Simulation summary

monoclinic HfO2 (P21/c), Pd on Hf's site, net spin 0 μB at charge -2 and 1 μB at charge -3 by HISS (remark: such values missed their lab check) → relaxation energy (charge -2, from the geometry of charge -3) 1.49 eV, Huang Rhys factor (charge -2, from the geometry of charge -3) 30, effective phonon energy (charge -2, along the -2/-3 configuration coordinate) 46 meV, relaxation energy (charge -3, from the geometry of charge -2) 1.47 eV, Huang Rhys factor (charge -3, from the geometry of charge -2) 33, effective phonon energy (charge -3, along the -2/-3 configuration coordinate) 40 meV
beta-trisilicon tetranitride (P63/m), N vacancy next to a Mg-for-Si substitution, at the N site with 3 Si neighbors (average distance 1.73 Å), spin moment 0 μB in the -1 charge state and 1 μB in the -2 charge state by r2SCAN (remark: such values missed their lab check) → relaxation energy (charge -1, from the geometry of charge -2) 0.91 eV, Huang Rhys factor (charge -1, from the geometry of charge -2) 21, effective phonon energy (charge -1, along the -1/-2 configuration coordinate) 36 meV, relaxation energy (charge -2, from the geometry of charge -1) 0.95 eV, Huang Rhys factor (charge -2, from the geometry of charge -1) 21, effective phonon energy (charge -2, along the -1/-2 configuration coordinate) 39 meV
α-quartz silicon(IV) oxide (P3221), O vacancy next to a S-for-O substitution, total spin moment of 1 μB in the -1 charge state and 0 μB in the -2 charge state, with a metastable structure in the -2 charge state by HISS (remark: the same atoms are lower as another defect; such values missed their lab check) → relaxation energy (charge -1, from the geometry of charge -2) 2.31 eV, Huang Rhys factor (charge -1, from the geometry of charge -2) 63, effective phonon energy (charge -1, along the -1/-2 configuration coordinate) 33 meV, relaxation energy (charge -2, from the geometry of charge -1) 1.56 eV, Huang Rhys factor (charge -2, from the geometry of charge -1) 33, effective phonon energy (charge -2, along the -1/-2 configuration coordinate) 41 meV
diamond cubic Si (Fd-3m), interstitial Ca, net spin 0 μB at charge +2 and 1 μB at charge +1 by HISS (remark: such values missed their lab check) → relaxation energy (charge +2, from the geometry of charge +1) 0.02 eV, Huang Rhys factor (charge +2, from the geometry of charge +1) 0.73, effective phonon energy (charge +2, along the +2/+1 configuration coordinate) 33 meV, relaxation energy (charge +1, from the geometry of charge +2) 0.02 eV, Huang Rhys factor (charge +1, from the geometry of charge +2) 0.67, effective phonon energy (charge +1, along the +2/+1 configuration coordinate) 30 meV
4H-carborundum (P63mc), Be-for-C substitution, at the k site of the C sublattice, magnetization 0 μB (charge state +2) and 1 μB (charge state +1), metastable geometry in charge state +1 by r2SCAN (remark: it has rearranged away from the named sites; one charge is never the lowest (negative U); such values missed their lab check) → relaxation energy (charge +2, from the geometry of charge +1) 0.50 eV, Huang Rhys factor (charge +2, from the geometry of charge +1) 12, effective phonon energy (charge +2, along the +2/+1 configuration coordinate) 37 meV, relaxation energy (charge +1, from the geometry of charge +2) 0.48 eV, Huang Rhys factor (charge +1, from the geometry of charge +2) 12, effective phonon energy (charge +1, along the +2/+1 configuration coordinate) 36 meV